DFT results

[PET-OMAD-S (machine-learned potential)] HgZn4SeTe4 (Cm), -0.75% biaxial strain in the (001) plane: volume = 27.8 Å³/atom
[PBEsol+D3] rhombohedral Ag3TeF (#146) (remark: doubtful: it relaxed to a cell whose proportions differ from the given one's by over 8%): volume = 18.8 Å³/atom
[MACE-MPA-0 (machine-learned potential)] orthorhombic HfNbSn (#42): volume = 20.4 Å³/atom
[r2SCAN-L] orthorhombic YNaSTe (#65): volume = 26.1 Å³/atom
[MS-PBEl] rhombohedral Na4CaSb2 (#166): volume = 29.7 Å³/atom
[MACE-MPA-0 (machine-learned potential)] orthorhombic Cu2SiS2Te (#44): volume = 20.8 Å³/atom
[vdW-DF-cx] orthorhombic ZrPbO4 (#65): volume = 13.8 Å³/atom
[r2SCAN+D3(BJ)] tetragonal Sc3Ru2Zn (#123): volume = 16.8 Å³/atom
[OFR2] orthorhombic Cd2HgZnSe2S2 (#25): volume = 25.2 Å³/atom
[PBEsol] Ga5Al3Sb7As (Pm): volume = 28.0 Å³/atom
[HSE06] orthorhombic MgCd3SeTe3 (#38): volume = 33.3 Å³/atom
[r2SCAN] cubic Ta3Ru (#225): volume = 16.6 Å³/atom
[rVV10] monoclinic Sb4S5 (#4), pressure: 2 GPa: volume = 26.6 Å³/atom
[PBEsol] cubic HfZn3 (#221): volume = 15.6 Å³/atom
[r2SCAN] tetragonal Mg3ZnZr4Bi4 (#107): volume = 24.1 Å³/atom
[SevenNet-0 (machine-learned potential)] ScInN2 (P-4m2): volume = 15.3 Å³/atom